Ir in Fm-3m, No. 225, free-standing (111) nanofilm (thickness 1.11 nm), number of atomic layers N = 5 by r²SCAN (remark: this method missed its lab check on elements' work functions) => Φ 5.57 eV
Al adatom overlayer on Ru(10-11), supercell area of 0.93 nm² by rev-vdW-DF2 => φ (coverage 9.7 nm⁻²) 4.38 eV, q_Bader per adsorbate (average, 9.7 nm⁻²) 0.98 e, φ (coverage 11.9 nm⁻²) 4.46 eV, q_Bader per adsorbate (average, 11.9 nm⁻²) 0.92 e, φ (coverage 15.1 nm⁻²) 4.44 eV, q_Bader per adsorbate (average, 15.1 nm⁻²) 0.88 e
bare Mo(110) surface, full inhibitor layer of aniline (bound by aniline → C6H6N* + ½ H2), in-plane cell area 1.54 nm², areal density of 2.6 molecules/nm² by r2SCAN+rVV10 => workfunction 3.11 eV
TiN in Fm-3m, No. 225, free-standing (100) nanofilm (thickness 0.64 nm), slab of 3 atomic layers, ordered N adlayer (5.6 atoms/nm²) on the top surface by RPBE on rescaled r2SCAN geometries (remark: this method missed its lab check on elements' work functions) => average work function of the top and bottom surfaces 3.62 eV
H adatom overlayer on Cu(111), supercell area of 0.9 nm² by rev-vdW-DF2 => φ (coverage 15.5 nm⁻²) 5.10 eV, q_Bader per adsorbate (average, 15.5 nm⁻²) -0.25 e, φ (coverage 17.7 nm⁻²) 5.02 eV, q_Bader per adsorbate (average, 17.7 nm⁻²) -0.24 e